DFT results

crystal	symmetry	system	functional	remark	change in formation energy at +2% biaxial strain in the (001) plane in the most favourable orientation (charge -1, Fermi level at the valence band top) [meV]
diamond cubic Si	Fd-3m	Sb on Si's site next to interstitial C, in its lowest form at each charge	HSE06 hybrid DFT	a charge isn't stable at this strain	-626